First-principles data

Crystal & Symmetry & Case & Theory & Remark & Overall ΔE per removed atom [eV] \\
\hline
BaF2 (bulk) & Fm-3m & etch reaction BaF2(s) + C2H6(g) → BaF(C2H5)(g) + HF(g) & RPBE//r2SCAN+rVV10 & only r2SCAN+rVV10 has a lab check's verdict & 5.69 \\